Simulation summary

formula & space group & theory & result \\
\hline
orthorhombic Y$_4$RuGe$_8$ & Pmm2 & r2SCAN & electron occupation of the 4p subshell per germanium atom 2.7; centroid of the occupied Ge 4p PDOS (E$_F$ = 0) -2.77 eV \\
triclinic C$_{15}$H$_{13}$ClN$_2$O$_2$ & P-1 & r2SCAN+rVV10 & electron occupation of the 2p subshell per carbon atom 2.7; centroid of the occupied C 2p PDOS (E$_{VBM}$ = 0) -5.15 eV; electron occupation of the 1s subshell per hydrogen atom 0.7; centroid of the occupied H 1s PDOS (E$_{VBM}$ = 0) -6.05 eV; electron occupation of the 2p subshell per oxygen atom 4.4; centroid of the occupied O 2p PDOS (E$_{VBM}$ = 0) -4.04 eV \\
orthorhombic La$_6$AgAu$_5$ & Immm & r2SCAN & electron occupation of the 5d subshell per gold atom 9.5; centroid of the occupied Au 5d PDOS (E$_F$ = 0) -4.86 eV \\
cubic Sr$_4$Bi$_6$O$_{19}$ & I23 & r2SCAN & electron occupation of the 6s subshell per bismuth atom 1.0; centroid of the occupied Bi 6s PDOS (E$_{VBM}$ = 0) -9.12 eV; electron occupation of the 6p subshell per bismuth atom 1.1; centroid of the occupied Bi 6p PDOS (E$_{VBM}$ = 0) -4.27 eV; electron occupation of the 2p subshell per oxygen atom 5.0; centroid of the occupied O 2p PDOS (E$_{VBM}$ = 0) -2.21 eV \\
VPt6Ga & P4/mmm & r2SCAN & electron occupation of the 3d subshell per vanadium atom 3.7; centroid of the occupied V 3d PDOS (E$_F$ = 0) -2.44 eV; electron occupation of the 5d subshell per platinum atom 8.9; centroid of the occupied Pt 5d PDOS (E$_F$ = 0) -3.74 eV; electron occupation of the 4s subshell per gallium atom 1.3; centroid of the occupied Ga 4s PDOS (E$_F$ = 0) -7.09 eV \\
monoclinic DyTiO$_3$Cl & C2/m & r2SCAN & electron occupation of the 5d subshell per dysprosium atom 1.2; centroid of the occupied Dy 5d PDOS (E$_{VBM}$ = 0) -2.30 eV; electron occupation of the 3d subshell per titanium atom 1.9; centroid of the occupied Ti 3d PDOS (E$_{VBM}$ = 0) -2.73 eV; electron occupation of the 2p subshell per oxygen atom 4.9; centroid of the occupied O 2p PDOS (E$_{VBM}$ = 0) -1.82 eV \\
hexagonal EuZrSi$_3$O$_9$ & P-6c2 & r2SCAN & electron occupation of the 5d subshell per europium atom 0.6; centroid of the occupied Eu 5d PDOS (E$_{VBM}$ = 0) -6.71 eV; electron occupation of the 4f subshell per europium atom 7.0; centroid of the occupied Eu 4f PDOS (E$_{VBM}$ = 0) -0.09 eV; electron occupation of the 4d subshell per zirconium atom 1.7; centroid of the occupied Zr 4d PDOS (E$_{VBM}$ = 0) -7.51 eV \\
HfFe8Al3 & P3m1 & r2SCAN & electron occupation of the 5d subshell per hafnium atom 3.3; centroid of the occupied Hf 5d PDOS (E$_F$ = 0) -2.55 eV; electron occupation of the 3d subshell per iron atom 6.8; centroid of the occupied Fe 3d PDOS (E$_F$ = 0) -2.55 eV; electron occupation of the 3p subshell per aluminum atom 2.5; centroid of the occupied Al 3p PDOS (E$_F$ = 0) -3.78 eV \\
FeNi5Al2 & Pbam & r2SCAN & electron occupation of the 3d subshell per iron atom 6.6; centroid of the occupied Fe 3d PDOS (E$_F$ = 0) -3.30 eV; electron occupation of the 3d subshell per nickel atom 8.9; centroid of the occupied Ni 3d PDOS (E$_F$ = 0) -2.14 eV; electron occupation of the 3p subshell per aluminum atom 2.5; centroid of the occupied Al 3p PDOS (E$_F$ = 0) -4.34 eV \\
triclinic C$_{16}$H$_4$N$_2$S$_2$F$_6$ & P-1 & r2SCAN+rVV10 & electron occupation of the 3p subshell per sulfur atom 3.8; centroid of the occupied S 3p PDOS (E$_{VBM}$ = 0) -3.83 eV; electron occupation of the 2p subshell per fluorine atom 5.2; centroid of the occupied F 2p PDOS (E$_{VBM}$ = 0) -6.73 eV \\
trigonal RhPd$_2$Al$_3$ & P-3m1 & r2SCAN & electron occupation of the 4d subshell per rhodium atom 8.6; centroid of the occupied Rh 4d PDOS (E$_F$ = 0) -3.07 eV; electron occupation of the 4d subshell per palladium atom 9.3; centroid of the occupied Pd 4d PDOS (E$_F$ = 0) -4.28 eV; electron occupation of the 3p subshell per aluminum atom 2.1; centroid of the occupied Al 3p PDOS (E$_F$ = 0) -4.49 eV \\
triclinic MgMnIn$_2$Br$_6$ & P-1 & r2SCAN+U+rVV10 & electron occupation of the 3d subshell per manganese atom 5.2; centroid of the occupied Mn 3d PDOS (E$_{VBM}$ = 0) -3.67 eV; electron occupation of the 5s subshell per indium atom 2.0; centroid of the occupied In 5s PDOS (E$_{VBM}$ = 0) -2.03 eV; electron occupation of the 5p subshell per indium atom 0.8; electron occupation of the 4p subshell per bromine atom 5.6 \\
orthorhombic Ti$_3$Ta$_2$MoB$_4$ & Amm2 & r2SCAN & electron occupation of the 2p subshell per boron atom 2.6; centroid of the occupied B 2p PDOS (E$_F$ = 0) -3.37 eV \\
rhombohedral YCu$_4$ZnGa$_2$ & R-3m & r2SCAN & electron occupation of the 4d subshell per yttrium atom 2.2; centroid of the occupied Y 4d PDOS (E$_F$ = 0) -2.05 eV; electron occupation of the 3d subshell per copper atom 9.7; centroid of the occupied Cu 3d PDOS (E$_F$ = 0) -3.40 eV; electron occupation of the 3d subshell per zinc atom 10; centroid of the occupied Zn 3d PDOS (E$_F$ = 0) -7.81 eV \\
cubic LiVCoGa & F-43m & r2SCAN & electron occupation of the 4p subshell per gallium atom 2.9; centroid of the occupied Ga 4p PDOS (E$_{VBM}$ = 0) -2.70 eV \\
monoclinic Sr$_2$PtIn$_2$ & C2/m & r2SCAN & electron occupation of the 5d subshell per platinum atom 9.2; centroid of the occupied Pt 5d PDOS (E$_F$ = 0) -3.02 eV; electron occupation of the 5s subshell per indium atom 1.5; centroid of the occupied In 5s PDOS (E$_F$ = 0) -5.37 eV; electron occupation of the 5p subshell per indium atom 2.5; centroid of the occupied In 5p PDOS (E$_F$ = 0) -1.91 eV \\